Relaxed structures from a DFT study of these cases:
- interstitial N in Nb3Al (Pm-3n)
- the rearranged defect that began as N on Al's site in Nb3Al (Pm-3n)
- the rearranged defect that began as N on Nb's site in Nb3Al (Pm-3n)

They can include metastable forms and reference structures, such as a clean host or a free molecule. Learned potentials proposed many of the starting structures, and made any amorphous part.

A periodic cell (Al54NNb161), relaxed in r2SCAN:
216
Lattice="15.5589 0 0 0 15.5589 0 0 0 15.5589" pbc="T T T"
Al 10.386 -0.001 0.03
Nb 7.723 1.264 0.038
Nb 12.989 1.259 0.01
Nb 13.023 3.848 0.002
Al 5.21 5.199 0.004
Al 10.389 5.172 0.008
Nb 2.567 6.503 0.019
Nb 7.767 6.484 0.018
Nb 12.942 6.482 0.004
Al 5.183 10.4 0.003
Al 10.37 10.385 0.006
Nb 2.55 11.699 0.016
Nb 7.737 11.693 0.027
Nb 12.934 11.691 0.006
Nb 7.796 14.292 0.01
Al 5.111 0.016 0.058
Nb 2.376 1.276 0.228
Nb 15.55 12.954 1.233
Nb 0.103 2.638 1.289
Nb 5.164 2.579 1.324
Nb 10.43 2.554 1.337
Nb 5.205 7.815 1.299
Nb 10.388 7.778 1.298
Nb 15.555 7.789 1.285
Nb 5.123 13.01 1.335
Nb 10.392 12.999 1.335
Nb 6.421 0.009 2.593
Nb 9.105 0.03 2.593
Nb 15.361 0.013 2.593
Nb 3.54 0.121 2.593
N 1.529 1.281 2.593
Al 7.792 2.59 2.593
Al 13.058 2.557 2.593
Al 2.673 2.88 2.593
Nb 6.51 5.162 2.593
Nb 9.078 5.216 2.593
Nb 11.712 5.16 2.593
Nb 14.279 5.187 2.593
Nb 1.293 5.275 2.593
Nb 3.931 5.345 2.593
Al 2.593 7.848 2.593
Al 7.796 7.805 2.593
Al 12.981 7.772 2.593
Nb 11.684 10.333 2.593
Nb 1.278 10.381 2.593
Nb 3.873 10.419 2.593
Nb 6.483 10.382 2.593
Nb 14.266 10.416 2.593
Nb 9.076 10.454 2.593
Al 2.54 12.982 2.593
Al 7.758 13.011 2.593
Al 13 12.963 2.593
Nb 11.833 15.55 2.593
Nb 10.43 2.554 3.849
Nb 0.103 2.638 3.898
Nb 5.164 2.579 3.863
Nb 5.205 7.815 3.887
Nb 10.388 7.778 3.889
Nb 15.555 7.789 3.901
Nb 5.123 13.01 3.851
Nb 10.392 12.999 3.851
Nb 15.55 12.954 3.953
Nb 2.376 1.276 4.958
Al 5.111 0.016 5.128
Nb 7.723 1.264 5.149
Al 10.386 -0.001 5.156
Nb 12.989 1.259 5.176
Nb 13.023 3.848 5.185
Nb 2.655 3.931 5.237
Nb 7.823 3.878 5.192
Al 0.01 5.191 5.194
Al 5.21 5.199 5.182
Al 10.389 5.172 5.178
Nb 2.567 6.503 5.168
Nb 7.767 6.484 5.168
Nb 12.942 6.482 5.183
Nb 2.632 9.087 5.212
Nb 7.814 9.092 5.196
Nb 12.989 9.069 5.193
Al 5.183 10.4 5.184
Al 10.37 10.385 5.181
Al 15.553 10.365 5.192
Nb 2.55 11.699 5.171
Nb 7.737 11.693 5.159
Nb 12.934 11.691 5.18
Nb 7.796 14.292 5.176
Nb 13.022 14.281 5.199
Nb 2.567 14.262 5.269
Al 15.51 15.514 5.39
Nb 5.187 2.585 6.447
Nb 0.004 2.607 6.501
Nb 10.384 2.576 6.461
Nb 0 7.779 6.501
Nb 5.192 7.793 6.484
Nb 10.375 7.775 6.47
Nb 15.542 12.905 6.534
Nb 5.164 12.993 6.46
Nb 10.359 12.979 6.467
Nb 3.873 0.021 7.745
Nb 11.653 15.52 7.742
Nb 9.073 0.024 7.77
Al 2.599 2.574 7.751
Al 7.78 2.577 7.768
Al 12.963 2.579 7.775
Nb 1.305 5.128 7.778
Nb 6.494 5.124 7.773
Nb 11.67 5.123 7.777
Nb 3.903 5.216 7.778
Nb 9.078 5.216 7.768
Nb 14.251 5.209 7.775
Al 2.598 7.768 7.785
Al 7.783 7.77 7.776
Al 12.959 7.767 7.778
Nb 1.304 10.319 7.784
Nb 6.484 10.323 7.773
Nb 11.655 10.323 7.776
Nb 3.897 10.409 7.782
Nb 9.068 10.42 7.775
Nb 14.241 10.401 7.785
Al 2.589 12.948 7.798
Al 7.763 12.967 7.769
Al 12.938 12.958 7.783
Nb 1.315 15.519 7.844
Nb 6.454 15.516 7.761
Nb 14.246 0.017 7.869
Nb 0.006 2.585 9.074
Nb 5.186 2.596 9.061
Nb 10.369 2.581 9.069
Nb 5.194 7.777 9.076
Nb 10.367 7.77 9.079
Nb 15.556 7.766 9.072
Nb 5.181 12.971 9.081
Nb 10.348 12.962 9.079
Nb 15.543 12.959 9.083
Al 5.178 0.004 10.373
Nb 2.559 1.319 10.373
Nb 7.726 1.293 10.373
Nb 12.916 1.285 10.373
Nb 2.648 3.892 10.373
Nb 7.819 3.869 10.373
Nb 13.002 3.881 10.373
Al 5.198 5.179 10.373
Al 10.368 5.173 10.373
Al 15.556 5.175 10.373
Nb 2.552 6.462 10.373
Nb 7.749 6.476 10.373
Nb 12.913 6.468 10.373
Nb 2.643 9.074 10.373
Nb 7.814 9.067 10.373
Nb 12.999 9.067 10.373
Al 5.19 10.371 10.373
Al 10.362 10.364 10.373
Al 15.554 10.356 10.373
Nb 2.552 11.647 10.373
Nb 7.736 11.673 10.373
Nb 12.914 11.65 10.373
Nb 2.646 14.264 10.373
Nb 7.805 14.266 10.373
Nb 12.984 14.259 10.373
Al 0.007 15.551 10.373
Al 10.363 15.552 10.373
Nb 0.006 2.585 11.671
Nb 5.186 2.596 11.684
Nb 10.369 2.581 11.676
Nb 5.194 7.777 11.669
Nb 10.367 7.77 11.667
Nb 15.556 7.766 11.673
Nb 5.181 12.971 11.664
Nb 10.348 12.962 11.666
Nb 15.543 12.959 11.662
Nb 14.246 0.017 12.877
Al 2.589 12.948 12.947
Nb 1.315 15.519 12.901
Nb 3.873 0.021 13
Nb 9.073 0.024 12.975
Al 2.599 2.574 12.994
Al 7.78 2.577 12.977
Al 12.963 2.579 12.97
Nb 1.305 5.128 12.968
Nb 6.494 5.124 12.972
Nb 11.67 5.123 12.968
Nb 3.903 5.216 12.968
Nb 9.078 5.216 12.977
Nb 14.251 5.209 12.97
Al 2.598 7.768 12.961
Al 7.783 7.77 12.969
Al 12.959 7.767 12.967
Nb 1.304 10.319 12.962
Nb 6.484 10.323 12.972
Nb 11.655 10.323 12.969
Nb 3.897 10.409 12.963
Nb 9.068 10.42 12.97
Nb 14.241 10.401 12.961
Al 7.763 12.967 12.976
Al 12.938 12.958 12.963
Nb 6.454 15.516 12.984
Nb 11.653 15.52 13.003
Nb 0.004 2.607 14.244
Nb 0 7.779 14.244
Nb 15.542 12.905 14.211
Nb 5.187 2.585 14.298
Nb 10.384 2.576 14.285
Nb 5.192 7.793 14.261
Nb 10.375 7.775 14.275
Nb 5.164 12.993 14.286
Nb 10.359 12.979 14.278
Al 15.51 15.514 15.356
Nb 2.655 3.931 15.509
Nb 2.632 9.087 15.534
Nb 7.814 9.092 15.549
Nb 2.567 14.262 15.476
Nb 13.022 14.281 15.546
Nb 7.823 3.878 15.554
Al 0.01 5.191 15.552
Nb 12.989 9.069 15.552
Al 15.553 10.365 15.553
